Computed values

Formula & Space group & Case & Theory & Remark & Result & observed \\
\hline
RbIn3Cr2O14H6 & R-3m, rhombohedral & - & r2SCAN & - & centre of the most intense infrared absorption band 892 cm^-1; integrated IR intensity (strongest peak) 3829 km/mol; infrared intensity sum 15765 km/mol; largest ωLO among the polar modes 3637 cm^-1 & - \\
Y4Rh9Ge5 & R-3m & - & r2SCAN & - & plasma frequency along the a axis 2.4 eV; ωp (E ∥ c) 5.0 eV & - \\
silver(I) selenate & Fddd, orthorhombic & - & r2SCAN + SOC & The undoped crystal's own electrons and holes change the coefficient by 10 μV/K or more up to 10¹⁸ per cm³ at 600 K and up to 10¹⁹ at 900 K, and the second set's often at heavier doping and lower temperature too. Those values, of which some even have their sign reversed, hang on the gap, and on giving electrons and holes the same relaxation time. r2SCAN usually makes a gap too narrow. HSE06 gives these bands a gap of 2.16 eV & intrinsic Seebeck coefficient along the a axis at 600 K -605 μV/K; intrinsic Seebeck coefficient along the a axis at 900 K -422 μV/K; undoped thermopower at 600 K with ∇T along b -653 μV/K; undoped thermopower at 900 K with ∇T along b -446 μV/K; Seebeck coefficient Sc of the undoped material at 600 K -622 μV/K; Seebeck coefficient Sc of the undoped material at 900 K -425 μV/K & - \\
BaCl2·H2O & Pnma, orthorhombic & - & r2SCAN & - & E_hull 1 meV/atom; atomisation energy per atom 4.03 eV atom⁻¹; density 3.32 g/cm^3 & density 3.28 g/cm³ (orthorhombic) \\
CuInSiS4 & I-4 & - & r2SCAN & - & maximum squared thickness-shear coupling factor 2.7 %; maximum effective transverse piezoelectric stress constant of a clamped thin film 0.35 C m⁻²; (e31,f²/ε)_max 1.4 GPa & - \\
CdMg4Te5 & P3m1, trigonal & T/K = 300 & r2SCAN+rVV10 & - & phonon thermal conductivity (κph) 5.7 W m⁻¹ K⁻¹; lattice contribution to thermal conductivity in the isotopically pure limit 5.9 W m⁻¹ K⁻¹; lattice thermal conductivity at a crystallite size of 100 nm 3.0 W m⁻¹ K⁻¹; thermal diffusivity due to phonons 4.9 mm²/s; CV 1.16 MJ/(m³ K); anharmonic phonon line width in % of frequency (heat-capacity-weighted average) 1.2 & - \\
MoSr2O4 & Pbca, orthorhombic & - & HSE06 & - & electronic contribution to the dielectric constant 4.72; optical refractive index 2.17; birefringence magnitude 0.169; optical reflectivity at photon energies below Eg 0.137; electronic polarizability 13.4 Å³ per formula unit & - \\
AlZnON & Pmc21, orthorhombic & - & r2SCAN & - & average linear TEC at T = 100 K 1.4 ×10⁻⁶ K⁻¹; average linear TEC at T = 200 K 3.5 ×10⁻⁶ K⁻¹; average linear TEC at T = 300 K 5.0 ×10⁻⁶ K⁻¹; average linear TEC at T = 400 K 5.9 ×10⁻⁶ K⁻¹; average linear TEC at T = 500 K 6.4 ×10⁻⁶ K⁻¹; average linear TEC at T = 700 K 7.0 ×10⁻⁶ K⁻¹ & - \\